the reaction CH3CO* → CH3C* + O* on Rh(111) was studied in rev-vdW-DF2 (remark: this method missed its lab check), where its activation barrier relative to the adsorbed reactant equals 1.30 eV. Within r2SCAN meta-GGA, an O atom (bonded to 2 In and 1 Ga; 2.67 Å from the defect) at interstitial H (charge -1; as H on metal; nearest metals In at 1.8 Å, In at 1.9 Å, Ga at 3.1 Å, Ga at 3.3 Å and In at 3.3 Å) in amorphous In-Ga-Zn-O (In:Ga:Zn = 10:1:1) (remark: such values missed their lab check; a learned potential made the glass; usually not the lowest form at this charge; includes a lasting rearrangement of the glass) is found to have a C_Q (e²qQ/h) of ¹⁷O of 4.55 MHz and an EFG asymmetry parameter η of 0.21. An In atom (bonded to 6 O at 2.07 to 2.65 Å) in low-density a-InGaZnO$_4$ (ρ = 5.53 g/cm³) (defect-free, melt-quenched sample 6) was studied in HSE06 on r²SCAN geometries (remark: such values missed their lab check, which had only other elements; a learned potential made the glass), where its C_Q (e²qQ/h) of ¹¹⁵In equals 345 MHz. Within HSE06-D3(BJ)//r²SCAN+rVV10 with a CCSD(T) cluster correction, the reaction H* + H* → H2(g) (recombinative desorption) at the two atoms of one dimer (Si-H and Si-H) on H-covered Si(001)-2×1, calculated in a cell of four dimers (cell cross-section 1.18 nm² parallel to the surface) (remark: r2SCAN+rVV10 missed its lab check on barriers) is found to have an activation energy of 2.87 eV and a backward barrier from the adsorbed products of 0.73 eV. Within RPBE, a 4-atom Fe cluster on W(110) (unreacted with the surface) (remark: the same calculation in r2SCAN+rVV10 missed its lab check) is found to have an energy of the heaped or upright form less the flat-lying form of 1.67 eV. Within ωB97M-V//ωB97X-D3(BJ), the gas-phase dissociation GaMe2(hfac)⁻ → GaMe(hfac)⁻ + CH3 (hfac: hexafluoroacetylacetonato) (remark: not checked against measurements; a ground state's spin is unsure) is found to have a ΔE of dissociation at 0 K of 3.34 eV. Be on Al's site in α-Al2O3 (R-3c) (in its lowest form at each charge) was studied in HSE06 hybrid DFT (remark: the supercell may bias an open shell's anisotropy; not checked against measurements), where its formation energy change ΔE$_{form}$ of the defect in charge state 0 for a -1.5% hydrostatic change in cell volume equals 7 meV, its formation energy change ΔE$_{form}$ of the defect in charge state 0 for a +1.5% hydrostatic change in cell volume equals -15 meV, its change in defect formation energy at -2% biaxial strain in the (001) plane for charge state 0 equals -142 meV, its change in defect formation energy at +2% biaxial strain in the (001) plane for charge state 0 equals 87 meV, its change in defect formation energy at -1% strain under uniaxial stress along [100] for charge state 0, most favorable orientation equals -31 meV and its change in defect formation energy at +1% strain under uniaxial stress along [100] for charge state 0, most favorable orientation equals 8 meV. A Cl atom (bonded to 3 Mo of the surface; one of 3 alike) of reacted Si(nPr)Cl3 (split into C3H7Si (on Mo) and 3 × Cl (on Mo)) on bare Mo(110) (coverage 0.89 per nm²) was studied in r²SCAN+rVV10 (remark: other products may be lower), where its min. Cl-Mo bond length (to surface) equals 2.49 angstrom, its longest Cl–Mo bond length to the surface equals 2.59 angstrom and its vertical distance above the highest heavy atom of the adsorbate-free surface equals 2.0 angstrom. Within r2SCAN meta-GGA, Se$_{\mathrm{O}}$ in zincite (zinc oxide) (remark: this charge state isn't settled) is found to have a r$_{min}$(Se–Zn), charge state q = +1 of 2.34 angstrom and an off-center displacement of Se (charge state +1) of 0.08 angstrom. The reaction Cl* → Cl(g) (desorption of a radical) at a surface Al atom on 2×2-reconstructed AlN(0001) with N adatoms and H termination outside the reaction site (cell cross-section 1.00 nm² parallel to the surface) was studied in RPBE//r²SCAN+rVV10 (remark: not checked against measurements), where its desorption energy (E$_{des}$) equals 5.02 eV. Within r²SCAN+rVV10, the reaction O-H* + SnCl4 → O-SnCl3* + HCl on dried amorphous SiO2, with strained, exposed Si and 1.4 free OH per nm² (1.45 nm² cell) (remark: one patch of a glass that a learned potential made; the slab has a lower form) is found to have a H–Cl separation at the saddle point for the bond that forms of 1.45 angstrom, a Sn–O separation at the saddle point for the bond that forms of 2.03 angstrom, an O–H separation at the saddle point for the bond that breaks of 1.34 angstrom and a TS imaginary frequency (lower bound) of 371 cm^-1. Within r²SCAN+rVV10, acetic acid adsorbed on bare Co(0001) (0.84 nm² cell) is found to have a d(O_ads–Co_surf), shortest of 2.03 angstrom, a maximum adsorption-induced O–H bond stretching in the molecule of 3 % and a net QTAIM (Bader) charge of the adsorbed species of -0.06 e. a freestanding (101)-oriented HfO$_2$ thin film 8 cation layers thick, cut from the ferroelectric orthorhombic Pca2_1 phase (polar c axis, coverage of 3 HF per 36 Å² on each face) was studied in r²SCAN+rVV10 (remark: not checked against measurements; it may have no barrier to the lower form; only metastable), where its effective CN in cation plane 1, counted from the surface toward which the polarization points equals 6.2, its effective CN in cation plane 2, counted from the surface toward which the polarization points equals 6.8, its effective CN in cation plane 3, counted from the surface toward which the polarization points equals 6.7, its effective CN in cation plane 4, counted from the surface toward which the polarization points equals 6.6, its effective CN in cation plane 5, counted from the surface toward which the polarization points equals 6.5 and its effective CN in cation plane 6, counted from the surface toward which the polarization points equals 6.1. Nb2Se (C2/m) (r2SCAN structure, axes b < c < a) was studied in r²SCAN + SOC + Boltzmann transport with a constant mean free path (remark: the same calculation in r2SCAN missed its lab check), where its effective carrier density derived from the magnitude of the averaged Hall coefficient at 295 K equals 0.945 ×10²² cm⁻³ and its Hall mobility at 295 K normalized to a 1 nm mean free path equals 2.47 cm² V⁻¹ s⁻¹. Ge-doped wurtzite AlN with Ge on 6.25% of cation sites and charge-compensating vacancies on 2.08% of cation sites (cell and ions relaxed to zero stress, one Al$_{44}$Ge$_3$N$_{48}$ SQS cell, single ferroelectric domain) was studied in r²SCAN+rVV10 (remark: this method missed its lab check), where its piezoelectric modulus d$_{33}$ equals 5.6 pm/V, its piezoelectric modulus d$_{31}$ equals -2.3 pm/V, its piezoelectric modulus d$_{15}$ equals -2.7 pm/V and its thin-film piezoelectric coefficient d33,f along c, substrate-clamped equals 4.25 pm/V. Mg on Ti's site in tetragonal BaTiO3 (P4mm) (in the growth that favours it most, with chemical potentials relative to the elements of -4.85 eV for Mg and -8.88 eV for Ti) was studied in r²SCAN with HSE06 band edges + a polaron self-interaction correction (remark: the perfect host is probably unstable at 0 K; not checked against measurements), where its formation energy at the VBM for charge state -1 equals 2.63 eV.